{"compound": "GdNi4B", "space_group": "P6/mmm", "method": "r2SCAN meta-GGA", "volume [Å³ per atom]": 12.3}